DFT results

- trigonal HfSnS4 (#164), Al_Sn center, doped with 16.7% aluminum: HSE06+D3(BJ) theoretical widest gap in the density of states around EF 1.368 eV, theoretical E_LUMO − E_HOMO 0.000 eV